crystal, symmetry, system, theory, remark, result
monoclinic Hg2S2SeTe3Zn4, "Cm, no. 8", -, HSE06, -, calculated band gap E_g 0.59 eV
monoclinic CdCu2Se3SnTe, "Cm, no. 8", "Ni_Cu defect, 12.5% Ni doping", PBEsol, "doubtful: the moment doesn't fit the electron count, so bands are partly filled on this k-mesh", cell spin magnetic moment 0.664 μB; maximum local spin moment 0.376 μB
tetragonal lanthanum iridium boride (LaIr4B4), "P42/n, no. 86", "(001) face, film thickness 4.0 Å", MS0, doubtful: it includes the strain energy of another functional's geometry, γ_surf 2.15 J m⁻²
monoclinic ordered HfSnS2.5Te1.5, "Cm, no. 8", "Sn_i⁰ defect, 36-atom supercell", HSE06, -, density of states within about 0.4 eV of the Fermi energy 0.174 states/eV per atom
hexagonal Ca2ClN, "P63/mmc, no. 194", -, HSE06, -, calculated E_g (direct) 3.679 eV
monoclinic BiSbSeTe2, "Cm, no. 8", "isolated sheet, 2 monolayers", r²SCAN+D3(BJ), -, cleavage energy 0.32 J m⁻²
Sc8Se6Te5S, Pm, -, HSE06+D3, -, alloy formation enthalpy from the R-3m parent compounds Sc4Se3Te3 and Sc4Se3S3 3.312 meV/atom
orthorhombic tantalum telluride (TaTe5), "Cmcm, no. 63", -, rVV10, -, atomic volume 32.2 Å³/atom